{"formula": "amorphous HfO2 with 6.7 OH per 100 Å² of surface", "case": "(cyclopentadienyl)tris(dimethylamido)hafnium adsorbed on a full inhibitor layer of hexanethiol (bound by HexSH + OH* → C6H13S* + H2O; 4.2 per nm²), slab cell with a surface area of 1.19 nm²", "xc": "ωB97M-V//r2SCAN+rVV10", "remark": "not checked against measurements; one patch of a glass that a learned potential made", "E_ads of the molecule (negative = bound) [eV]": -0.81}